Computed values

ScZrCuZn (space group No. 216); DFT-r2SCAN; imaginary part of the interband dielectric function at 0.5 eV: 58; imaginary part of the interband dielectric function at 0.75 eV: 46; imaginary part of the interband dielectric function at 1 eV: 26; imaginary part of the interband dielectric function at 1.25 eV: 20; imaginary part of the interband dielectric function at 1.5 eV: 18; imaginary part of the interband dielectric function at 2 eV: 11
Al$_8$Ge (space group No. 139); DFT-r2SCAN; imaginary part of the interband dielectric function at 0.5 eV: 214; imaginary part of the interband dielectric function at 0.75 eV: 104; imaginary part of the interband dielectric function at 1 eV: 68; imaginary part of the interband dielectric function at 1.25 eV: 38; imaginary part of the interband dielectric function at 1.5 eV: 37; imaginary part of the interband dielectric function at 2 eV: 30
CaOsSi (space group No. 129); DFT-r2SCAN; imaginary part of the interband dielectric function at 0.5 eV: 2.1; imaginary part of the interband dielectric function at 0.75 eV: 12; imaginary part of the interband dielectric function at 1 eV: 42; imaginary part of the interband dielectric function at 1.25 eV: 33; imaginary part of the interband dielectric function at 1.5 eV: 18; imaginary part of the interband dielectric function at 2 eV: 7.7
Ca$_3$Rh$_8$B$_6$ (space group No. 69); DFT-r2SCAN; imaginary part of the interband dielectric function at 3 eV: 11; imaginary part of the interband dielectric function at 5 eV: 7.3
Ca$_2$Pd$_2$In$_3$ (space group No. 12); DFT-r2SCAN; imaginary part of the interband dielectric function at 3 eV: 8.2; imaginary part of the interband dielectric function at 5 eV: 5.1
La6In5Sb (space group Immm); DFT-r2SCAN; imaginary part of the interband dielectric function at 0.5 eV: 52; imaginary part of the interband dielectric function at 0.75 eV: 43; imaginary part of the interband dielectric function at 1 eV: 31; imaginary part of the interband dielectric function at 1.25 eV: 26; imaginary part of the interband dielectric function at 1.5 eV: 23; imaginary part of the interband dielectric function at 2 eV: 22
Y$_3$GeSe$_2$ (space group No. 71); DFT-r2SCAN; imaginary part of the interband dielectric function at 0.5 eV: 5.0; imaginary part of the interband dielectric function at 0.75 eV: 1.2; imaginary part of the interband dielectric function at 1 eV: 0.72; imaginary part of the interband dielectric function at 1.25 eV: 2.5; imaginary part of the interband dielectric function at 1.5 eV: 3.3; imaginary part of the interband dielectric function at 2 eV: 7.2
TiMn$_6$Ge$_6$ (space group No. 191); DFT-r2SCAN; imaginary part of the interband dielectric function at 3 eV: 15; imaginary part of the interband dielectric function at 5 eV: 12
AuSiTe (space group No. 62); r²SCAN+rVV10; imaginary part of the interband dielectric function at 0.5 eV: 2.6; imaginary part of the interband dielectric function at 0.75 eV: 4.9; imaginary part of the interband dielectric function at 1 eV: 10; imaginary part of the interband dielectric function at 1.25 eV: 10; imaginary part of the interband dielectric function at 1.5 eV: 11; imaginary part of the interband dielectric function at 2 eV: 10
Hf$_2$GeAs (space group No. 123); DFT-r2SCAN; imaginary part of the interband dielectric function at 0.5 eV: 13; imaginary part of the interband dielectric function at 0.75 eV: 13; imaginary part of the interband dielectric function at 1 eV: 8.4; imaginary part of the interband dielectric function at 1.25 eV: 7.1; imaginary part of the interband dielectric function at 1.5 eV: 9.4; imaginary part of the interband dielectric function at 2 eV: 13
Ni$_4$Pt$_5$Ag (space group No. 123); DFT-r2SCAN; imaginary part of the interband dielectric function at 0.5 eV: 94; imaginary part of the interband dielectric function at 0.75 eV: 58; imaginary part of the interband dielectric function at 1 eV: 43; imaginary part of the interband dielectric function at 1.25 eV: 34; imaginary part of the interband dielectric function at 1.5 eV: 30; imaginary part of the interband dielectric function at 2 eV: 20
ScH3 (space group Fm-3m); DFT-r2SCAN; imaginary part of the interband dielectric function at 3 eV: 11; imaginary part of the interband dielectric function at 5 eV: 5.3